Task: estimate the DFT (r2SCAN) result for Fe5Co [C2/m] (remark: metallic, and in good metals electrons carry most of the heat).
Answer: bulk over shear modulus 2.10, longitudinal sound speed 6.11 km/s, transverse sound speed 3.30 km/s, mean sound speed 3.68 km/s, Debye temperature 485 K and minimum lattice thermal conductivity 1.4 W/(m K)

Task: estimate the r2SCAN+rVV10 shifted to the HSE06 gap result for EuH2NO5 [P2_1].
Answer: onset of direct absorption at 1 per μm 3.56 eV, calculated onset above band gap 0.01 eV, onset of direct absorption at 10 per μm 3.79 eV, direct absorption at 589 nm 0.00 per μm and efficiency of an ideal solar cell 0.5 μm thick by direct absorption 1.0 %

Q: What does r2SCAN with spin–orbit coupling give for Au2CaF12 [P-4m2]?
A: The valence spin splitting is 1 meV and the conduction spin splitting is 0.00 meV.

Task: estimate the r2SCAN+rVV10 result for PuSn2I6 [C2/m].
Answer: electrons per atom (filled shells, Pu 6d) 1.6, electrons per atom (filled shells, Pu 5f) 5.9, band centre from the Fermi level (filled shells, Pu 5f) -0.50 eV, electrons per atom (filled shells, Sn 5s) 2.0, band centre from the Fermi level (filled shells, Sn 5s) -7.67 eV and electrons per atom (filled shells, Sn 5p) 1.7